DFT results

When neutral V_{O} in Sr2ScRuO6 [C2/m] is calculated with r2SCAN, the vacancy-induced Δμ_tot is 1.17 Bohr magnetons.
We ran r2SCAN on neutral V_{N} in Y3AgN [Cmcm] and found that its vacancy-induced Δμ_tot is 0.63 Bohr magnetons.